Computed values

reaction Ti(CH3CH(CH2)CH3)CpCl2* → TiCpCl2* + CH3CH(CH2)CH3* on Al-terminated Al3Ti(110) / RPBE//rev-vdW-DF2 (remark: the saddle is mainly another motion than the bond's breaking) / reaction barrier measured from the adsorbed reactant: 0.59 eV
cyclo[CCCH(O)CHCHCH]* → cyclo[CCCCH(O)CHCH]* + H* on Mo(321) / rev-vdW-DF2 (remark: this method missed its lab check) / reaction barrier measured from the adsorbed reactant: 0.95 eV
CO₂* → CO* + O* on Ir(111) already carrying 3.9 × 10¹⁴ C adatoms/cm², supercell area of 1.03 nm² / r2SCAN+rVV10//rev-vdW-DF2 (remark: the same calculation in rev-vdW-DF2 missed its lab check on clean surfaces' barriers; the search may have missed a lower arrangement of the layer) / reaction barrier measured from the adsorbed reactant: 0.94 eV / Ea,rev (from separately adsorbed products): 1.27 eV / apparent activation energy relative to the gas-phase reactant: 0.64 eV / transition-state destabilization relative to the clean surface, both energies referenced to the gas (positive = less stable): 0.48 eV
HCO* dissociation to CO* + H* on the CoSi(100) surface exposing both Co and Si / optB88-vdW//rev-vdW-DF2 (remark: the same calculation in rev-vdW-DF2 missed its lab check; the saddle is mainly another motion than the bond's breaking) / reaction barrier measured from the adsorbed reactant: 0.47 eV